Nb1 Si4 Ta1 Ti2 (Pmmm, No. 47), neutral niobium on the silicon site (Nb_Si) (site 2 of 2), 32-atom cell, from the pure elements / DFT-r2SCAN / formation enthalpy 1.01 eV